{"compound": "wurtzite GaN", "system": "Sb atom occupying a Ga lattice site, charge +1, spin 1/2, about C3v symmetry, nucleus: N with 3 Ga at 1.97 Å and 1 Sb at 2.07 Å, 3.44 Å from the atom with the most spin, mean of 3 alike", "method": "DD-PBE0 on HSE06 geometries", "isotropic ¹⁴N hfcc [MHz]": 65.4, "axial part b of the ¹⁴N hyperfine interaction (A∥ = a_iso + 2b) [MHz]": 7.07, "quadrupolar coupling constant CQ for nitrogen-14 [MHz]": 1.00, "atomic spin population (Voronoi partitioning) [electrons]": 0.141}
{"compound": "OH-terminated amorphous SiO2 (4.1 OH nm⁻²)", "system": "reaction [C6H4N3]* + HfCl4 → Cl* + [C6H4N3]HfCl3 at a full inhibitor layer of benzotriazole (bound by benzotriazole + OH* → C6H4N3* + H2O; 2.1 per nm²), less one molecule per cell,, slab cell with a surface area of 1.45 nm²", "method": "ωB97M-V//r2SCAN+rVV10", "remark": "not checked against measurements; an unconfirmed saddle; one patch of a glass that a learned potential made; the reference layer relaxed to a lower form; the slab has a lower form", "apparent barrier (transition state vs. separated reactants) [eV]": 0.02, "transition-state energy relative to the adsorbed state [eV]": 1.57}
{"compound": "an isolated pair of neutral Si and Sb atoms", "system": "lowest electronic state found, head-on collision, by centre-of-mass energy", "method": "scalar-relativistic CCSD(T)", "remark": "not checked against measurements", "r_min(E = 1000 eV) [Å]": 0.554}
{"compound": "insertion channel of the gas-phase SiH2 + Ta(CH3)3Cl2 reaction leading to Ta(SiH2CH3)(CH3)2Cl2", "method": "ωB97X-D3(BJ)", "S(products) − S(reactants) at 298 K and 1 bar [J/(mol K)]": -148.6, "change in zero-point energy on reaction [kJ/mol]": 17.9}
{"compound": "isolated system of one neutral chlorine atom and one neutral calcium atom", "system": "most stable electronic state found, E = 0 for the dissociated atoms", "method": "scalar-relativistic PBE0", "remark": "not checked against measurements", "energy relative to the separated atoms at R = 1.6 Å [eV]": 6.141, "energy relative to the separated atoms at R = 1.8 Å [eV]": 0.052, "energy relative to the separated atoms at R = 2 Å [eV]": -2.881}
{"compound": "amorphous InGaZnO4 of low density (5.24 g/cm³)", "system": "O atom (bonded to 2 In and 1 Zn; 2.52 Å from the defect) at interstitial H (charge -1; as a hydroxyl; nearest metals Zn at 2.5 Å, In at 2.7 Å, Zn at 2.7 Å, Ga at 3.0 Å and Zn at 3.2 Å)", "method": "r²SCAN", "remark": "not checked against measurements; a learned potential made the glass; metals trap two of the electrons, and in HSE06 such forms are almost never as stable as charge +1; includes a lasting rearrangement of the glass; without the cell's charged background, about 0.2 eV higher per unit of positive charge; with the core hole its sign may differ", "initial-state chemical shift of the O 1s binding energy from its mean in the defect-free film [eV]": -0.73, "ΔEB(O 1s, initial state) with respect to the same site in the defect-free cell [eV]": -0.29}
{"compound": "gas-phase electron-impact dissociative ionization Ir(OH) + e⁻ → Ir⁺ + OH + 2e⁻", "method": "ωB97M-V//ωB97X-D3(BJ)", "remark": "not checked against measurements; a ground state's spin is unsure", "thermodynamic threshold energy at 0 K [eV]": 12.22}
{"compound": "orthorhombic Hf0.5Zr0.5O2 between W(001) electrodes", "system": "mean line of the regular W atoms inside the electrode in a stack", "method": "PBEsol on r2SCAN geometries", "remark": "one small model of the interface", "1σ site-to-site variation in initial-state ΔBE(W 4f) [eV]": 0.03}
{"compound": "CH3NC(CH3)NCH(ads) → CH3CNCH3(ads) + HCN(ads) on Ru(10-11)", "method": "optB88-vdW//rev-vdW-DF2", "remark": "not checked against measurements", "reaction energy with each species adsorbed separately [eV]": -0.42}
{"compound": "OH-terminated amorphous HfO2 (6.7 OH nm⁻²)", "system": "reaction O-H* + MoO2Cl2 → O-MoO2Cl* + HCl at a full inhibitor layer of acetylacetone (enol) (bound by Hacac + OH* → C5H7O2* + H2O; 3.3 per nm²), in-plane cell area 1.19 nm², pressure of the gas 10 Pa", "method": "transition-state theory on HSE06-D3(BJ)//r2SCAN+rVV10", "remark": "not checked against measurements; from a constrained structure, not a true saddle; one patch of a glass that a learned potential made; with estimated vibrations", "log10 of the net turnover frequency in s⁻¹ at 250 °C, neglecting competing reactions": -2.5, "log10 of the net turnover frequency in s⁻¹ at 400 °C, neglecting competing reactions": -2.2, "log10 of the net turnover frequency in s⁻¹ at 550 °C, neglecting competing reactions": -1.9}
{"compound": "splitting of chemisorbed WCl4 into adsorbed WCl3 and a chlorine adatom on Si-terminated WSi2(112) with the tetragonal structure", "method": "harmonic transition-state theory on r2SCAN+rVV10//rev-vdW-DF2", "remark": "the same calculation in rev-vdW-DF2 missed its lab check on barriers; no saddle, as the path falls straight to the products; a reactant or product has no intact minimum", "log10 of the reverse rate constant in s⁻¹ at 300 °C, per site at unit coverages": -7.2}
{"compound": "hydroxylated monoclinic ZrO2 (-111) surface with a bridging OH density of 4.5 nm⁻²", "system": "reaction [C2H3O2]* + Ru(tmm)(CO)3 → [C2H3O2]Ru(tmm)(CO)2* + CO (Ru(tmm)(CO)3 = tricarbonyl(trimethylenemethane)ruthenium) at a full inhibitor layer of acetic acid (bound by AcOH + OH* → C2H3O2* + H2O; 4.5 per nm²), in-plane cell area 1.33 nm², pressure of the gas 10 Pa", "method": "transition-state theory on r2SCAN+rVV10", "remark": "not checked against measurements; with estimated vibrations", "log10 k in s⁻¹ for the product desorption step at 250 °C": 10.5, "log10 of the probability of reaction per gas-surface collision at 250 °C": -18.7}
{"compound": "antipolar orthorhombic (Pbca) HfO2 with Mg on 3.12% of the cation sites and compensating vacancies on 1.56% of the O sites", "system": "clamped to the polar phase's (111) plane at +1% biaxial strain, in its own lowest orientation, one quasi-random Hf31MgO63 cell", "method": "HSE06 on r2SCAN+rVV10 geometries", "remark": "not checked against measurements", "total energy relative to the ferroelectric orthorhombic (Pca2_1) film [meV per formula unit]": -5.6}
{"compound": "atomic Mo adsorbed on Mo(110)", "method": "RPBE//rev-vdW-DF2", "remark": "the same calculation in rev-vdW-DF2 missed its lab check", "formation energy with solid elemental Mo as reference [eV]": 0.99}
{"compound": "tetragonal P42/nmc Hf0.5Zr0.5O2", "system": "relaxed lattice parameters and positions (zero stress), one Hf16Zr16O64 SQS, no configurational averaging", "method": "r2SCAN+rVV10", "volume per cation site [Å^3]": 33.27}
{"compound": "the gas-phase oxidative addition CuCl + HCl → CuHCl2", "method": "ωB97X-D3(BJ)", "remark": "a species has a lower, rearranged form; a species is a high-lying triplet, not what would really form", "S(products) − S(reactants) at 298 K and 1 bar [J/(mol K)]": -98.1, "change in zero-point energy on reaction [kJ/mol]": -6.8}
{"compound": "near-interface oxygen vacancy in a-HfO2/a-In3GaZn2O8", "system": "0.5 Å into the amorphous In3GaZn2O8 from interface 1, total charge 0, reaction: the O vacancy + H2 → 2 H on its cations", "method": "RPBE", "remark": "one path at one site in one model; not checked against measurements", "forward activation energy [eV]": 1.10, "activation energy for the reverse reaction, Ea,r [eV]": 0.78, "total-energy change from initial to final state [eV]": 0.33}
{"compound": "osbornite (TiN)", "system": "Pt atom occupying a Ti lattice site", "method": "RPBE", "remark": "not checked against measurements", "relaxation volume [Å^3]": 7.2, "minimum dE_f/dε over defect orientations for biaxial tensile strain in the (001) plane [meV/%]": -204, "maximum dE_f/dε over defect orientations for biaxial tensile strain in the (001) plane [meV/%]": -138, "lowest slope of formation energy vs. tensile strain among defect orientations, uniaxial stress along [100] [meV/%]": -109, "highest slope of formation energy vs. tensile strain among defect orientations, uniaxial stress along [100] [meV/%]": -56}
{"compound": "O2_Se substitutional complex in monolayer 1T-ZrSe2 without substrate", "method": "HSE06", "remark": "the same atoms are lower as another defect; a carrier spreads over the cell; such sites, shapes and spins missed their lab check", "total magnetic moment (spin only) in charge state -1 [μB]": 1}
{"compound": "vacuum-separated Hf0.5Zr0.5O2 (001) slab containing 4 cation planes and constructed from the non-centrosymmetric orthorhombic structure (space group Pca2_1)", "system": "[001] polar axis, layer-by-layer Hf/Zr ordering, O → 2 F exchange on both faces (2 per face per 26 Å²), faces assigned by as-cut polarity", "method": "r2SCAN+rVV10", "remark": "not checked against measurements", "energy of the uncleaved crystal above the bulk monoclinic phase (space group P21/c) [meV per cation]": 39.3}
{"compound": "bare Co(0001) surface", "system": "ordered monolayer of the phosphonic acid C2H7O3P (R-PO(OH)2 → RPO3H* + ½ H2, R = ethyl), 3.81 × 10¹⁴ molecules/cm², 1 per cell", "method": "r2SCAN+rVV10 on rev-vdW-DF2 geometries", "remark": "not checked against measurements; uncertain by about 0.2 μB", "adsorbate-induced shift in the spin moment of the FM slab [μB per molecule]": 0.4}
{"compound": "near-interface oxygen vacancy in a-HfO2/a-InGaZn4O7", "system": "a-HfO2 side of interface 1, d = 5.4 Å", "method": "HSE06", "remark": "one site in one model; one charge is only metastable; the defect moves or rebonds away from this site; a lower structure may be missing; this method missed its lab check", "(+2/+1) charge transition level above the VBM of amorphous InGaZn4O7 [eV]": 5.64, "(+2/0) charge transition level above the VBM of amorphous InGaZn4O7 [eV]": 4.58}
{"compound": "AsMe3 adsorbed on bare Cu(111)", "system": "molecularly adsorbed at 1.14 per nm²", "method": "vdW-DF2", "remark": "the same calculation in r2SCAN+rVV10 missed its lab check", "ΔE_ads (negative means binding) [eV]": -0.74}
{"compound": "CH2NH2* → CHNH2* + H* on Al/Ni-terminated NiAl(110)", "method": "rev-vdW-DF2", "remark": "this method missed its lab check", "forward activation barrier from the adsorbed reactant [eV]": 0.69}
{"compound": "isolated system of one neutral fluorine atom and one neutral sulfur atom", "system": "lowest electronic state found, head-on collision, vs. center-of-mass energy", "method": "scalar-relativistic r2SCAN", "remark": "not checked against measurements", "r_min(E = 1000 eV) [Å]": 0.3431, "r_min(E = 3000 eV) [Å]": 0.2103}
{"compound": "H-passivated Si(100)-2×1 with each dimer atom bonded to one H", "system": "tricarbonyl(trimethylenemethane)ruthenium adsorbed on a full inhibitor layer of butylphosphonic acid (bound by BuPO3H2 + H* → PC4H10O3* + H2; 5.1 per nm²), less one molecule per cell,, slab cell with a surface area of 1.18 nm²", "method": "r2SCAN+rVV10", "minimum interatomic distance between C of the adsorbed molecule and H of the inhibitor layer [Å]": 2.71, "z(Ru, precursor) − z(top heavy atom, undisturbed layer) [Å]": 1.3}
{"compound": "alpha-Al2O3", "space_group": "R-3c", "system": "Fe atom occupying an Al lattice site, charge 0, spin 5/2, about C3 symmetry, nucleus: Al with 6 O at 1.85 to 1.98 Å, 3.47 Å from the atom with the most spin, mean of 3 alike", "method": "HSE06", "remark": "the isotropic part lacks core polarization", "smallest-magnitude principal value of the ²⁷Al hyperfine tensor [MHz]": 0.35, "intermediate-magnitude principal value of the ²⁷Al hyperfine tensor [MHz]": 0.46, "largest-magnitude principal component of A(²⁷Al) [MHz]": 2.15}
{"compound": "isolated system of one neutral boron atom and one neutral gallium atom", "system": "lowest-energy spin-unrestricted solution found", "method": "scalar-relativistic r2SCAN", "net number of unpaired electrons at 0.1 Å": 0.00, "net number of unpaired electrons at 0.125 Å": 0.00, "net number of unpaired electrons at 0.15 Å": 0.00, "net number of unpaired electrons at 0.2 Å": 0.00, "net number of unpaired electrons at 0.25 Å": 0.00, "net number of unpaired electrons at 0.3 Å": 0.00}
{"compound": "the reaction Rh(EtCp)* + O* → Rh* + cyclo[C(CH2CH3)(O)CHCHCHCH]* on Rh(111)", "method": "rev-vdW-DF2", "remark": "this method missed its lab check; the saddle is only one stage's, and another may be higher; a much lower path may exist; DFT didn't follow the whole path", "activation barrier with respect to the separately adsorbed reactants [eV]": 1.81}
{"compound": "Ge-doped, O-deficient polar orthorhombic Pca2_1 ZrO2 with Ge on 3.12% of cation sites and uncompensated vacancies on 1.56% of O sites", "system": "no applied stress, Zr31GeO63 quasirandom supercell (one configuration), homogeneous reversal via polar-spacer layer interchange", "method": "PBEsol", "remark": "not checked against measurements", "ΔEsw (switching barrier) [meV per formula unit]": 43.7, "energy of the switched state referenced to the as-built state, dopants staying on the same sites [meV per formula unit]": 18.4, "c-axis spontaneous polarization, half the polarization change on switching [μC cm⁻²]": 49.6}
{"compound": "gaseous Ir(acac)(CO)", "system": "name: (acetylacetonato)(carbonyl)iridium", "method": "binary-encounter-Bethe (BEB) theory on Hartree-Fock orbitals with an ωB97M-V threshold", "remark": "not checked against measurements; Hartree-Fock's electronic state may differ from DFT's", "total electron impact ionisation cross-section at 8 eV [Å²]": 0.0947, "total electron impact ionisation cross-section at 10 eV [Å²]": 0.647, "total electron impact ionisation cross-section at 12 eV [Å²]": 1.75, "total electron impact ionisation cross-section at 15 eV [Å²]": 3.54, "total electron impact ionisation cross-section at 20 eV [Å²]": 7.61, "total electron impact ionisation cross-section at 30 eV [Å²]": 14.4}
{"compound": "isolated system of one neutral calcium atom and one neutral zinc atom", "system": "most stable electronic state found, E = 0 for the dissociated atoms", "method": "scalar-relativistic PBE0", "remark": "not checked against measurements", "energy relative to the separated atoms at R = 1.8 Å [eV]": 6.029, "energy relative to the separated atoms at R = 2 Å [eV]": 3.550, "energy relative to the separated atoms at R = 2.2 Å [eV]": 2.144, "energy relative to the separated atoms at R = 2.4 Å [eV]": 1.356, "energy relative to the separated atoms at R = 2.6 Å [eV]": 0.691, "energy relative to the separated atoms at R = 2.8 Å [eV]": 0.303}